Computed values

crystal; space group; system; functional; remark; result; observed
ZnSrBa₂S₄; P2/m; -; r2SCAN+SOC; -; mean atomic volume 27.6 Å³/atom; -
Na₃TeF; Pm3̄m; -0.8% equibiaxial strain in (001); HSE; -; mean atomic volume 20.3 Å³/atom; -
wurtzite InAs; P6₃mc; +1.6% strain along [0001], no Poisson relaxation; rev-vdW-DF2; -; "E_strain 2.233 meV per atom; uniaxial stress (tension positive) 1.516 GPa"; -
Mg3In; P63/mmc; -; vdW-DF-cx; -; DOS within ~0.2 eV of E_F 0.422 states/eV per atom; -
Zr3IrAu2Zn3; P-62m; -; MACE-MPA-0 (machine-learned potential); without LO-TO splitting; highest optical phonon frequency at Γ 185 1/cm; -
Al₂B₄N₃P₃; C222; -1.5% [100] uniaxial strain; GGA-PBEsol; without LO-TO splitting; highest optical phonon frequency at Γ 896 1/cm; -
NbCaO₃; R3c; -; r²SCAN; -; formation energy from the elements -3.04 eV per atom; -
Al₃Cu₂Ru; P3̄m1; -; GGA-PBEsol; without LO-TO splitting; highest optical phonon frequency at Γ 331 1/cm; -
NiV₂; Fmmm; +2% equibiaxial strain in (010); optB86b-vdW; -; "DOS within ~0.2 eV of E_F 1.033 states/eV per atom; Fermi-surface average of v_F 3.258 10⁵ m/s; E_strain 7.907 meV per atom; mean in-plane stress σ_∥ (positive = tensile) 4.931 GPa"; -
CdO; F4̄3m; P = 6 GPa; r²SCAN; -; "average lattice thermal conductivity at 300 K 4.910 W m-1 K-1; isotopically pure lattice thermal conductivity κ_pure at 300 K, averaged over x, y and z 4.990 W m-1 K-1"; -
alpha′-Ga₂S₃; Cc; -; r2SCAN+D3(BJ)-ATM; doubtful: it includes the strain energy of another functional's geometry; formation energy from the elements -0.88 eV per atom; formation enthalpy = -516.3 kJ/mol (298 K)
AgKO; P4/nmm; -; revPBE0; -; calculated electronic band gap 1.94 eV; -
Cd₆S₂Te₃Se; Cm; -; r²SCAN; -; "longitudinal wave velocity of the polycrystalline aggregate 3.509 km s⁻¹; polycrystalline transverse sound velocity 1.662 km s⁻¹; Debye temperature from elastic constants 177.8 K"; -
SnAg₂H₆; Fm3̄m; -; r²SCAN; -; calculated electronic band gap 0.00 eV; -
SnTi₂PbSrO₈; Cm; -; GGA-PBEsol; -; mean atomic volume 14.0 Å³/atom; -
Al₂MgSi₂; P3̄m1; -; r²SCAN; -; mean atomic volume 19.0 Å³/atom; -
KB3S5; P1; +2.4% uniaxial strain along [010]; r²SCAN; -; mean atomic volume 21.1 Å³/atom; -
Mo2WRu3Ni6; C2/m; -1.2% biaxial strain in the (001) plane; HSE; -; mean atomic volume 12.1 Å³/atom; -
SrAgSeCl; P4/nmm; -; MGGAC; -; effective mass of electrons 0.33 m₀; -
YLaSbN₂; I4mm; -; DFT-LDA; doubtful: it includes the strain energy of another functional's geometry; formation energy from the elements -1.00 eV per atom; -
CrPb2; P6222; -; r²SCAN; "not the ground state; without LO-TO splitting"; highest optical phonon frequency at Γ 97 1/cm; -
CdHg5S2Se4; P1; -1% biaxial strain in the (001) plane; r²SCAN; without LO-TO splitting; highest optical phonon frequency at Γ 267 1/cm; -
Cs₆B₂SO₅; Pm; -; r²SCAN; -; mean atomic volume 33.3 Å³/atom; -
Ca₂Cs₄TeS₃; Cm; -; GGA-PBEsol; -; formation energy from the elements -1.42 eV per atom; -